{"compound": "trigonal GaAl2PAs2", "space_group": "P3m1", "system": "neutral V_As (next to 4 Al), 24-atom host supercell", "method": "PBE+D3(BJ)", "remark": "doubtful: the moment doesn't fit the electron count, so bands are partly filled on this k-mesh", "total magnetic moment per cell [Bohr magnetons]": 0.771, "largest local magnetic moment (spin contribution) [Bohr magnetons]": 0.192}
{"compound": "rhombohedral MnSe", "space_group": "R-3m", "system": "Sb_Mn, 1 in every 14 substituted", "method": "vdW-DF", "remark": "doubtful: the moment doesn't fit the electron count, so bands are partly filled on this k-mesh", "total magnetic moment per cell [Bohr magnetons]": 4.165, "largest local magnetic moment (spin contribution) [Bohr magnetons]": 4.289}